Within harmonic transition-state theory on optB88-vdW//rev-vdW-DF2, *N2H4 → *NH2NH + *H on CH2CHCH2*-precovered Rh(111), 2.0 CH2CHCH2* nm⁻² (surface cell area 1.01 nm²) (remark: the same calculation in rev-vdW-DF2 missed its lab check on clean surfaces' barriers; any barrier to entering the layer is left out) is found to have a log10 of the reactive sticking coefficient at 300 °C, neglecting site blocking by the layer of -0.1. Within LAK on r2SCAN geometries, a Ga atom (bonded to 5 O; 3.53 Å from the defect) at an O vacancy (charge 0; the missing O was bonded to 1 In and 2 Ga; nearest metals Ga at 1.4 Å, Ga at 1.7 Å, In at 2.3 Å, Ga at 3.5 Å and Zn at 3.6 Å) in amorphous In-Ga-Zn oxide (In:Ga:Zn = 2:3:1) (remark: such values missed their lab check; a learned potential made the glass) is found to have a gallium-71 quadrupolar coupling C_Q of 15.3 MHz. Within DFT (LDA), polar orthorhombic (Pca21) Hf0.5Zr0.5O2 with C on 6.25% of the cation sites (stress-free, one quasi-random Hf15Zr15C2O64 cell) is found to have a mean static k value at fixed strain of 21.4, a long-axis (a) static dielectric constant, strain-clamped of 19.3, a static dielectric tensor component ε22 at constant strain of 22.0 and an εc at fixed strain (static, polar axis) of 22.8. Within harmonic transition-state theory on rev-vdW-DF2, SiH2Cl2* → SiHCl2* + H* on Si-terminated TiSi(210) (b < c < a) (remark: this method missed its lab check on barriers; it probably has a faster way to split) is found to have a log10 kf(200 °C) in s⁻¹ of 13.0, a log10 kf(300 °C) in s⁻¹ of 13.1, a log10 kf(400 °C) in s⁻¹ of 13.1, a log10 of the backward rate constant in site⁻¹ s⁻¹ at 300 °C and unit coverages of 11.2 and a log10 of the reactive uptake coefficient per gas-surface collision at T = 300 °C of 0.0. the reaction SiCl2F2* → SiCl2F* + F* on Si-terminated tetragonal WSi2(112) was studied in optB88-vdW//rev-vdW-DF2 (remark: not checked against measurements), where its reaction energy at infinite separation of the adsorbed species equals -1.19 eV. SiI3CH2CHCH2* -> SiI2CH2CHCH2* + I* on δ-Ni2Si(100) with Ni termination, in the b < a < c setting was studied in RPBE//rev-vdW-DF2, where its activation energy (Ea) relative to the adsorbed reactant state equals 0.51 eV and its Ea,app (from the gas-phase reactant) equals -0.24 eV. P42/nmc-phase Hf0.5Zr0.5O2 whose cation sites are 12.5% Nd and whose O sites are 3.12% vacant, the vacancies compensating the dopant (stress-free, Hf14Zr14Nd4O62 SQS supercell, one configuration) was studied in DFT (LDA) (remark: not checked against measurements; 4f levels left out), where its theoretical Eg (counting any defect levels) equals 3.94 eV. Within r2SCAN-D4//ωB97X-D3(BJ), the gas-phase dissociation Rh(NMe2)3 → Rh(NMe2)2 + NMe2 (remark: not checked against measurements) is found to have a bond dissociation energy at 0 K of 2.55 eV. A surface O atom (bonded to H and Ga, and to Ga of the adsorbate; donating an H bond to O; 0.2 Å below the adsorbate-free surface's top heavy atom) beside intact adsorbed GaCl3 on amorphous InGaZnO4 with 6.9 OH per nm² (coverage 0.86 per nm²) was studied in r2SCAN ΔSCF on r2SCAN+rVV10 geometries (remark: its lab check passed, but had no case like this; one small patch, and a learned potential made the glass; the surface is metastable, as it has a lower form; at best metastable, as a reacted form is lower), where its O 1s BE (vs. E_vac of the adsorbate-free surface, one-point calibration to experiment) equals 537.62 eV, its O 1s binding energy shift relative to the substrate peak equals 3.07 eV, its initial-state O 1s chemical shift referenced to the substrate signal equals 1.86 eV and its O 1s final-state shift vs. the substrate line equals 1.21 eV. Within r2SCAN-D4//ωB97X-D3(BJ), the gas-phase dissociation SiPhF2 → SiPhF + F (remark: not checked against measurements) is found to have a bond dissociation energy at 0 K of 5.32 eV. Within RPBE//rev-vdW-DF2, CH2CHC(a) → CHCHC(a) + H(a) on the Ru(0001) facet is found to have an activation energy (Ea) relative to the adsorbed reactant state of 0.38 eV. Within PBEsol ΔSCF on r2SCAN+rVV10 geometries, a surface Al atom (bonded to 6 Ni and 4 Al, and to Br of the adsorbate; 0.1 Å below the adsorbate-free surface's top heavy atom; one of 2 alike) beside reacted Br2 (split into 2 × Br (on Al and Ni)) on clean (110)-oriented NiAl surface (at a coverage of 1.08/nm²) (remark: its lab check passed, but had no case like this; other products may be lower) is found to have an Al 2p3/2 binding energy shift relative to the substrate peak of 0.36 eV. Within DFT (LDA), La,W-codoped polar orthorhombic HfO2 (Pca2₁) with 6.25% La and 3.12% W on the cation sites (stress-free, Hf29La2WO64 SQS supercell, one configuration) (remark: not checked against measurements) is found to have an a-axis lattice parameter of 5.209 angstrom, a lattice parameter b of 5.020 angstrom and a c-axis lattice parameter of 5.036 angstrom. Within PBE0-D3(BJ)//ωB97X-D3(BJ), the fragmentation of an isolated ZrCl(OH) molecule into ZrCl⁻ and OH upon electron attachment (remark: not checked against measurements; a ground state's spin is unsure) is found to have an Eth (thermochemical, 0 K) of 4.56 eV. Within PBEsol + Landauer transport, the symmetric tilt boundary on the (10-11) plane of hcp zirconium, rotation axis [1-210] (remark: the same calculation in r2SCAN missed its lab check) is found to have an ASR (area-specific resistance) of 2.37 fΩ m², an average probability of electron reflection of 56.3 % and a ballistic Landauer conductance per unit area of 0.2373 ×10¹⁵ S/m². The etch step HF(g) → F (on 3 Pd) + H (on 3 Pd) (HF breaking its H-F bond) on bare palladium (111) facet (1.05 nm² surface cell) was studied in transition-state theory on RPBE//r2SCAN+rVV10 (remark: not checked against measurements; its electronic state is in doubt), where its log10 of the rate per vacant site in s⁻¹ for barrier crossing from the gas phase, 1 Torr and 25 °C equals -12.4, its log10 of the rate per vacant site in s⁻¹ for barrier crossing from the gas phase, 1 Torr and 250 °C equals -5.6 and its log10 of the rate per vacant site in s⁻¹ for barrier crossing from the gas phase, 1 Torr and 600 °C equals -1.9. a layer of adsorbed SiCl on Si/Ti-terminated C54-phase TiSi2(131) (lattice parameters a < b < c) (surface cell area 1.11 nm²) was studied in optB88-vdW//rev-vdW-DF2 (remark: not checked against measurements; at best metastable in rev-vdW-DF2), where its mean formation energy per adsorbate at 0.9 per nm², referenced to SiH4(g), HCl(g) and H2(g) equals -1.75 eV and its mean formation energy per adsorbate at 10.9 per nm², referenced to SiH4(g), HCl(g) and H2(g) equals -1.01 eV. the gas-phase dissociative ionization e⁻ + GaMe(NEt2) → GaMe⁺ + NEt2 + 2 e⁻ was studied in ωB97M-V//ωB97X-D3(BJ) (remark: not checked against measurements), where its Eth (thermochemical, 0 K) equals 9.24 eV. polar orthorhombic (Pca21) Hf0.5Zr0.5O2 with Sc on 12.5% of the cation sites and compensating vacancies on 3.12% of the O sites ((001) film at -2% biaxial strain, one quasi-random Hf14Zr14Sc4O62 cell, single domain, axis 1 the long one and 3 along the polarization as counted from fluorite) was studied in DFT-r2SCAN (remark: not checked against measurements; the polar phase is strongly distorted; functionals disagree widely), where its piezoelectric modulus e33 equals 1.27 C/m². the reaction [Ag(H2O)5]⁺ + CN⁻ ⇌ [Ag(CN)(H2O)2] + 3 H2O in aqueous solution (ligand, in any protonation state: cyanide) was studied in ωB97M-V/C-PCM//B3LYP-D4 with no outer waters (remark: the same calculation in ωB97M-V/SMD missed its lab check; a structure keeps a stray imaginary mode), where its log10 of the association constant at 25 °C equals 15.9. gaseous Pt(PF3)4⁻ (doublet, anion of: tetrakis(trifluorophosphine)platinum) was studied in ωB97X-D3(BJ), where its vibrational zero-point energy equals 1.078 eV. Within ωB97X-D3(BJ), gaseous ZrCl3(NMe2)⁻ (doublet, anion of: trichloro(dimethylamido)zirconium) is found to have a Hirshfeld atomic charge of Zr of 0.37 e, a q_Hirshfeld per Cl atom of -0.36 e, a partial charge of the N(CH₃)₂ ligand by Hirshfeld partitioning of -0.27 e, a Hirshfeld ρs(Zr) of 0.82, a Hirshfeld spin population on each Cl atom of 0.04 and a Hirshfeld spin population on the dimethylamido ligand of 0.06. Within r2SCAN on r2SCAN+rVV10 geometries, a C atom (bonded to 2 H, O and C) of intact adsorbed BuOH on pristine tungsten (110) substrate (at a coverage of 0.88/nm²) is found to have a ground-state q_Bader(C) of 0.43 e, a Bader atomic charge q(C) in the core-hole final state, hole charge counted of -0.64 e and a core-hole-induced increase in the adsorbate's Bader electron count (overestimates CT) of 0.46. A missing In atom neighboring a missing P atom in indium phosphide (charge +1, spin 1/2, about Cs symmetry, nucleus: P with 3 In at 2.51 to 2.53 Å, 3.98 Å from the atom with the most spin, mean of 2 alike) was studied in DD-PBE0 on HSE06 geometries (remark: the isotropic part lacks core polarization), where its ³¹P isotropic hyperfine interaction a_iso equals 69.3 MHz and its b(³¹P) (A∥ = a + 2b) equals 9.98 MHz.